Calculated properties

Task: estimate the LAK on r2SCAN geometries result for a Zn atom (neighbours O at 2.03, 2.03, 2.05 and 2.15 Å; H at 1.76 Å; nearest metal Zn at 2.75 Å; 1.76 Å from the defect) at interstitial H (charge -1; as H on metal; nearest metals Zn at 1.8 Å, Zn at 1.8 Å, Zn at 2.5 Å, Zn at 2.7 Å and In at 3.0 Å) in a-InGaZnO (In:Ga:Zn = 1:1:2) (remark: such values missed their lab check; a learned potential made the glass; usually not the lowest form at this charge).
Answer: ⁶⁷Zn quadrupole coupling C_Q (eQV_zz/h) 12.0 MHz and electric field gradient asymmetry parameter 0.26

Q: What does DFT (r2SCAN) give for Si(La)–F(O) in A-lanthanum oxide (charge 0, at a 4-fold site of O, C1 but nearly Cs symmetry, local vibrational mode: the 2nd highest of 2) (remark: its lab check passed, but had no case like this)?
A: The change in harmonic wavenumber when the defect's silicon-28 atom is replaced by silicon-30 is -8.8 cm^-1.

Task: estimate the non-spin-polarized r2SCAN+rVV10//rev-vdW-DF2 in VASP result for the reaction CHNH2* → CNH2* + H* on NiAl(100) (remark: the same calculation in rev-vdW-DF2 missed its lab check; these minima needn't be the lowest).
Answer: activation barrier of the forward step, referenced to the local minimum just before the saddle point 1.483 eV and reverse reaction barrier, E_b,rev, from the minimum reached by downhill relaxation from the TS to the product side 0.725 eV

Task: estimate the HISS result for O_i in the interface region of Al₂O₃ on Ga-terminated GaAs(001) (6.2 Å into the amorphous Al2O3 from interface 1, the upper cation-terminated (001) face of GaAs against Al2O3, bonded to 1 Al + 1 O at charge 0, bonded to 3 Al at charge -2, Fermi level at the VBM of GaAs, against O2 molecules) (remark: one site in one model; not checked against measurements).
Answer: E_f (q = 0) 0.50 eV

Q: What does DFT (r2SCAN) give for a Zn atom (with a share of the trapped electrons; neighbours O at 1.99, 2.01 and 2.08 Å; nearest metal In at 2.69 Å; 1.78 Å from the defect) at an O vacancy holding one H (charge -1; as H on metal; the missing O was bonded to 1 In and 2 Zn; nearest metals Zn at 1.8 Å, In at 1.9 Å, Zn at 1.9 Å, In at 3.1 Å and Ga at 3.5 Å) in amorphous In-Ga-Zn oxide (In:Ga:Zn = 3:1:2) (remark: not checked against measurements; a learned potential made the glass; it may ionize in a larger cell; metals trap two of the electrons, and in HSE06 such forms are almost never as stable as charge +1; without the cell's charged background, about 0.2 eV higher per unit of positive charge; with the core hole its sign may differ)?
A: The Zn 1s binding energy shift without final-state effects, relative to the Zn average in the defect-free film is 0.77 eV and the initial-state chemical shift of the Zn 1s XPS binding energy from the same atom's defect-free value is 0.75 eV.

Task: estimate the hybrid DFT (HSE06) result for the Pt(C) defect in cubic diamond (carbon) (charge -1, spin 3/2, about Td symmetry, nucleus: C with 4 C at 1.49 to 1.56 Å, 2.59 Å from the atom with the most spin, mean of 12 alike).
Answer: smallest-magnitude principal component of the carbon-13 HFC tensor -0.78 MHz, intermediate-magnitude principal value of the ¹³C hyperfine tensor -1.78 MHz, A(¹³C) principal value (largest in magnitude) -2.55 MHz and core contribution to A_iso(¹³C) 0.60 MHz

Q: What does HSE06+rVV10 on r2SCAN+rVV10 geometries give for one Ir atom on free-standing single-layer h-BN with a tetravacancy (one N and its three neighbours) having 6 H-terminated rim atoms, one H each (remark: not checked against measurements)?
A: The energy barrier for passing through the monolayer from the landing site is 0.46 eV.

Q: What does ωB97M-V/SMD//B3LYP-D4 with no outer waters give for the [Pb(C₂O₄)₂]²⁻ anion in water (distorted pyramidal, with the ion at the apex, singlet, ligand bound by 4 carboxyl O; ligand, in any protonation state: oxalate)?
A: The highest occupied MO energy is -9.481 eV, the orbital energy of the possibly diffuse LUMO is 0.854 eV, the ΔE_solv (continuum model) is -812.2 kJ/mol and the dipole moment about the center of mass is 23.41 D.

Q: What does optB86b-vdW on r2SCAN geometries give for solute W atoms in tetragonal niobium trialuminide (I4/mmm) (rich limits from the elemental reference phases or the onset of spontaneous vacancy formation, neglecting secondary compound phases) (remark: the same calculation in r2SCAN missed its lab check; this route is in doubt)?
A: The Q (V_Al mechanism, equilibrium, Nb-rich, from the most stable site) is 2.84 eV and the Q (V_Al mechanism, equilibrium, Al-rich, from the most stable site) is 5.64 eV.

Q: What does harmonic transition-state theory on r2SCAN+rVV10//rev-vdW-DF2 give for the reaction Ir(CH2CHCHCH2)(Cp)* → Ir(cyclo[CCHCHCHCH])(CH2CHCHCH2)* + H* on Ir(111) precovered with 5.6 NH per nm² (1.61 nm² cell) (remark: the same calculation in rev-vdW-DF2 missed its lab check on clean surfaces' barriers; the layer has a lower arrangement that the search missed; counts from the reactant's rearranged layer; the top may be too high, as its layer is in a higher form than the reactant's; the search may have missed a lower arrangement of the layer; any barrier to entering the layer is left out; may be too fast, as any rise to the separated fragments isn't counted)?
A: The log10 of the probability of reaction per impinging gas molecule at 300 °C, provided the layer does not block it is -0.1.

Task: estimate the CCSD(T)//ωB97X-D3(BJ) result for the gas-phase oxygen atom transfer reaction CoCl₂ + N₂O → CoOCl₂ + N₂ (remark: the same calculation in ωB97M-V missed its lab check on transition metals' reaction enthalpies; a large T1 diagnostic).
Answer: Δ_rH(298 K) -34.3 kJ/mol

Q: What does HISS give for an O vacancy near the monoclinic-ZrO₂(001)/amorphous-SiO₂ interface (4.6 Å into the amorphous SiO2 from interface 2, at a site bonded to 2 Si, Fermi level at the VBM of monoclinic ZrO2, against O2 molecules) (remark: one site in one model; not checked against measurements)?
A: The E_f (q = +1) is 4.04 eV and the E_f (q = 0) is 6.13 eV.

Q: What does r2SCAN on r2SCAN+rVV10 geometries give for an S atom (bonded to 2 O, and to 2 Ru of the surface) of intact adsorbed SO2 on O-precovered Ru(0001) (0.25 ML, hcp sites, 2×2) (at a coverage of 0.99/nm²)?
A: The Q_Bader of S (ground state) is 1.86 e, the net Bader charge of the core-ionized sulfur atom, core-hole charge included is 1.32 e and the core-hole-induced increase in the adsorbate's Bader electron count (overestimates CT) is 0.96.

Task: estimate the PBEsol on r2SCAN geometries result for F on O's site (2.0 Å into the amorphous SiO2 from the electrode's outer plane; nearest its centre are F at 0.0 Å, Si at 1.6 Å and Ti at 2.2 Å) in a stack of TiN(001)/a-SiO₂/TiN(001) stack with 1.7 extra O atoms per nm² (remark: atoms' shifts narrowly missed their lab check; one small model of the interface).
Answer: initial-state O 1s BE shift due to the defect for the atom with the higher of 2 distinct values 2.7 Å from its center 0.26 eV, defect-induced initial-state ΔE_B(N 1s) for one atom at a distance of 2.9 Å from the defect center 0.10 eV, defect-induced initial-state ΔE_B(O 1s) for one atom at a distance of 2.9 Å from the defect center -0.31 eV, defect-induced initial-state ΔE_B(O 1s) for one atom at a distance of 3.1 Å from the defect center -0.04 eV, defect-induced initial-state ΔE_B(Si 2p) for one atom at a distance of 3.2 Å from the defect center 0.18 eV and defect-induced initial-state ΔE_B(N 1s) for one atom at a distance of 3.2 Å from the defect center 0.07 eV

Q: What does ωB97X-D3(BJ) give for the gas-phase ligand exchange PtH2(CH3)Cp + AlH3 → PtH3Cp + AlH2(CH3)?
A: The ΔS_rxn at 298 K and 1 bar is 41.4 J/(mol K) and the ΔZPE_rxn is 0.1 kJ/mol.

Task: estimate the DFT (LDA) result for antipolar ZrO₂ (orthorhombic, Pbca, No. 61) with site occupancies of 6.25% V (cation) and 3.12% N (anion) (no applied stress, one SQS realization with cell contents Zr₃₀V₂O₆₂N₂) (remark: not checked against measurements).
Answer: relative energy with respect to the ferroelectric Pca2_1 phase -6.3 meV per formula unit

Q: What does r2SCAN+rVV10//rev-vdW-DF2 give for the reaction Mo((CH3)3CN)2(N(CH3)2)2* → Mo(CH3C(CH2)(CH3)N)((CH3)3CN)(N(CH3)2)2* + H* on Mo(110) precovered with 2.3 (CH3)3CN per nm² (1.75 nm² cell) (remark: the same calculation in rev-vdW-DF2 missed its lab check on clean surfaces' barriers)?
A: The energy barrier for the surface reaction from the adsorbed initial state is 0.75 eV.

Q: What does rev-vdW-DF2 give for an ordered monolayer of C6H6O (R-OH → RO* + H*, R = phenyl, H* on a surface anion) on bare (100)-oriented MgO surface (2-molecule cell, 4.55 molecules/nm²) (remark: this kind of calculation missed its lab check; such tilts were far too large; protons moved, so the layer isn't quite the equation's product)?
A: The average tail tilt angle from the surface normal is 28 degrees.

Q: What does LAK on r2SCAN geometries give for a Zn atom (bonded to 4 O; 3.50 Å from the defect) at an O vacancy (charge 0; the missing O was bonded to 3 In; nearest metals In at 1.9 Å, In at 2.0 Å, In at 2.5 Å, Zn at 3.0 Å and Zn at 3.1 Å) in amorphous oxide of In and Zn in the atomic ratio 2:1 (remark: such values missed their lab check; a learned potential made the glass)?
A: The ⁶⁷Zn quadrupole coupling C_Q (eQV_zz/h) is -16.9 MHz.

Task: estimate the hybrid DFT (HSE06) result for Zr(Si)–Al(Si) in alpha-quartz silica (spin-polarized, total moment 2 μB at charge state +1 and 1 μB at charge state 0, not the lowest-energy structure but a metastable one at charge state 0) (remark: it has rearranged away from the named sites; the same atoms are lower as another defect; one vibration describes it poorly; such values missed their lab check).
Answer: effective vibrational energy ħΩ of the charge +1 state along the +1/0 configuration coordinate 31 meV, electron–phonon coupling strength (Huang–Rhys factor) in charge state 0, from the geometry of charge state +1 78, effective vibrational energy ħΩ of the charge 0 state along the +1/0 configuration coordinate 33 meV and emission FWHM at 0 K for electron capture in charge state +1 0.50 eV

Task: estimate the transition-state theory on RPBE with r2SCAN+rVV10's prefactor result for a single Ir adatom at a B step (with a triangular microfacet) of Ag(111) (remark: the same calculation in r2SCAN+rVV10 missed its lab check on barriers; the adatom is metastable, as it's lower once it enters or rearranges the surface; functionals disagree on its spin; the prefactor is assumed, and may be tenfold off; only a scale, as the barrier is under 3 kT).
Answer: push-out rate per path for descending the step at 25 °C 1.3e+11 s⁻¹, push-out rate per path for descending the step at 100 °C 2e+11 s⁻¹, push-out rate per path for descending the step at 250 °C 3.3e+11 s⁻¹ and push-out rate per path for descending the step at 400 °C 4.4e+11 s⁻¹

Q: What does one-shot HSE06 on r2SCAN+rVV10 orbitals and geometries give for a freestanding HfO₂ membrane with (112) faces and 8 cation layers, derived from the tetragonal P42/nmc polymorph (orientation given for a 3.6 × 3.6 × 5.2 Å bulk cell, each surface with 1 NH in place of 1 O per 36 Å²) (remark: not checked against measurements; it may have no barrier to the lower form; sensitive to the arrangement of H; only metastable; the k-mesh can miss a band edge)?
A: The electron affinity from the bulk CBM, averaged over both surfaces is 0.89 eV.

Task: estimate the DD-r2SCAN result for N(O)–Al(Si) in orthorhombic disilicon dinitride oxide (Cmc2₁) (lowest-energy configuration for each charge state) (remark: the pair may not be bound; not checked against measurements).
Answer: charge-state transition level (0/-1) referenced to the VBM 2.36 eV, ∂(ε(0/-1) − E_VBM)/∂P 6 meV/GPa and pressure dependence of the (0/-1) level depth below E_C, d(E_C − E_T)/dP 57 meV/GPa

Q: What does RPBE on r2SCAN geometries give for the Crᵢ defect in orthorhombic titanium disilicide (Cmcm) (remark: not checked against measurements)?
A: The solution energy of Cr relative to bulk Cr is 1.71 eV.

Q: What does r2SCAN+rVV10 give for the ligand transfer F* + AlCl2(CH3) → Cl* + AlFCl(CH3), which hands Cl to a top Al atom (originally bonded to 4 F and 2 O) on amorphous AlOF (1.39 nm² cell) (remark: one site of one small amorphous model; the starting site has a lower form)?
A: The new Cl–Al bond length in the product is 2.60 Å.

Task: estimate the r2SCAN+rVV10 result for holmium-doped tetragonal HfO₂ (space group P42/nmc) with Ho on 18.8% of its cation sites and compensating vacancies on 4.69% of its O sites (no applied stress, one SQS realization with cell contents Hf₂₆Ho₆O₆₁) (remark: the tetragonal cell is distorted, and is tetragonal only on average; nearer to cubic than to tetragonal).
Answer: mean Born effective charge on Ho atoms 3.95 e, mean Born effective charge on Hf atoms 5.21 e and mean Born effective charge on O atoms -2.61 e

Task: estimate the RPBE at r2SCAN's lattice result for O(P)–O(P) in zinc-blende indium phosphide (charge 0, C2v symmetry, local vibrational mode: the 2nd highest of 5, shared by the defect's O and O).
Answer: harmonic wavenumber for a supercell of 64 lattice sites with single-k-point sampling 372 cm^-1

Task: estimate the ωB97M-V//ωB97X-D3(BJ) result for the gas-phase protolysis MoCp2Cl2 + HCOOH → Mo(HCOO)Cp2Cl + HCl (remark: this method missed its lab check on activation energies; spin-contaminated).
Answer: activation enthalpy ΔH‡ at 298 K for the singlet pathway from isolated reactants 77.3 kJ/mol

Q: What does LAK on r2SCAN geometries give for an O atom (bonded to 3 Ga at 1.84 to 2.00 Å) (the lower in coupling of 2 such) in amorphous Ga2O3 (defect-free, quenched sample 8) (remark: such values missed their lab check; a learned potential made the glass; the sign means little, as η is near 1)?
A: The ¹⁷O quadrupolar coupling constant C_Q is 4.90 MHz.

Task: estimate the G0W0@ωB97X-D3(BJ)//ωB97X-D3(BJ) result for gaseous MoCl3(NEtMe) (name: trichloro(ethylmethylamido)molybdenum) (remark: not checked against measurements).
Answer: E_B of occupied level 1 (numbered from the HOMO, degenerate levels grouped) 8.1 eV, E_B of occupied level 2 (numbered from the HOMO, degenerate levels grouped) 8.7 eV, E_B of occupied level 3 (numbered from the HOMO, degenerate levels grouped) 10.0 eV, E_B of occupied level 4 (numbered from the HOMO, degenerate levels grouped) 10.7 eV, E_B of occupied level 5 (numbered from the HOMO, degenerate levels grouped) 11.1 eV and E_B of occupied level 6 (numbered from the HOMO, degenerate levels grouped) 11.5 eV

Task: estimate the HISS result for an O vacancy with added H near the interface of orthorhombic Hf0.5Zr0.5O2(100) on amorphous SiO2 (1.8 Å into the orthorhombic Hf0.5Zr0.5O2 from interface 1) (remark: one site in one model; the same calculation in HSE06 missed its lab check).
Answer: (+1/-1) charge transition level above the VBM of orthorhombic Hf₀.₅Zr₀.₅O₂ 5.49 eV

Q: What does r2SCAN+rVV10 give for the reaction Zn-O + NH3 → Zn-NH2 + H-O of one molecule with one Zn-O bond in ZnSnO₃ in the amorphous state (at one 1.96 Å bond picked for a low product, with the attacked Zn bonded to 4 O, and the leaving O to 3 Zn and 1 Sn at angles of 98°, 109° and 148° to the bond) (remark: a learned potential made the glass; other bonds change too; the attacked bond doesn't fully break; includes a lasting rearrangement of the glass)?
A: The zero-point energy correction to the transition-state energy relative to the free gas and the empty glass is 0.04 eV and the ZPE correction to the reaction energy (from the gas-phase molecule and pristine glass) is 0.14 eV.